First-principles data

## homogeneous gas reaction in which IrH(CO)3 oxidatively adds CH3OH to afford IrH2(CH3O)(CO)3
ωB97X-D3(BJ) results
q_Hirshfeld(Ir) in the product: 0.12 e